DFT results

[HSE06 trap levels in multiphonon rate equations with Poisson's equation] gate stack of 3.25 nm HfO2 on 1.4 nm SiO2 with isolated Zr dopants in the HfO2 and an interface dipole of +0.4 V: log₁₀ ΔV_GS(th) (mV) = -0.693